First-principles data

When In4NSbPAs (space group Cm) (uniaxial [010] strain of +0.75%) is calculated with optB88-vdW, the E(ε) − E(0) is 0.150 meV per atom and the applied uniaxial stress (σ > 0 for tension) is 0.173 GPa. We ran r²SCAN+SOC on ordered Mo0.75W0.25O3 (space group Cm) (-2.4% equibiaxial strain in (001)) and found that its E(ε) − E(0) is 9.879 meV per atom and its average in-plane stress (σ_xx + σ_yy)/2 (tensile > 0) is -5.079 GPa. When In5AlAs2Sb4 (space group P3m1) (+2% biaxial strain in (0001), no Poisson relaxation) is calculated with PBEsol, the E(ε) − E(0) is 8.399 meV per atom and the average in-plane stress (σ_xx + σ_yy)/2 (tensile > 0) is 2.044 GPa. We ran r²SCAN+SOC on Pb2Cd2S3Te (space group Pm) (+3% uniaxial strain along [010]) and found that its E(ε) − E(0) is 2.806 meV per atom and its applied uniaxial stress (σ > 0 for tension) is 0.975 GPa. When MgCd3S2Se2 (space group R3m) (-1% biaxial strain in the (0001) plane) is calculated with r²SCAN, the E(ε) − E(0) is 1.796 meV per atom and the average in-plane stress (σ_xx + σ_yy)/2 (tensile > 0) is -1.393 GPa. We ran HSE06 on D03 Fe3Si (under uniaxial strain of -3.6% in the [110] direction, other dimensions fixed) (remark: doubtful: the reference from which the result counts may be unsound) and found that its E(ε) − E(0) is -38.50 meV per atom and its applied uniaxial stress (σ > 0 for tension) is -1.955 GPa. When zinc-blende Si0.5Ge0.5 (+1% equibiaxial strain in (111)) is calculated with PBEsol, the E(ε) − E(0) is 2.521 meV per atom and the average in-plane stress (σ_xx + σ_yy)/2 (tensile > 0) is 1.869 GPa. We ran PBEsol on KAuO2 (space group Cmcm) (+1.5% biaxial strain in the (001) plane) and found that its E(ε) − E(0) is 1.649 meV per atom and its average in-plane stress (σ_xx + σ_yy)/2 (tensile > 0) is 0.889 GPa.